{"formula": "Si(100)-p(2×2) (clean, buckled dimers)", "case": "surface Si atom (bonded to 3 Si, and to Mo of the adsorbate; 0.3 Å below the adsorbate-free surface's top heavy atom) beside the adsorbed product of the step MoO2Cl2 → MoO2Cl* + Cl*, adsorbed at an areal density of 0.85/nm²", "xc": "r2SCAN ΔSCF on r2SCAN+rVV10 geometries", "remark": "its lab check passed, but had no case like this; the product may have lower forms; less sure, as electrons probably drifted into a level that the hole pulls down", "Si 2p3/2 BE (vs. E_vac of the adsorbate-free surface, one-point calibration to experiment) [eV]": 104.29, "Si 2p3/2 core-level shift with respect to the substrate line [eV]": 0.04, "relaxation contribution to the Si 2p3/2 chemical shift with respect to the substrate peak [eV]": 0.01}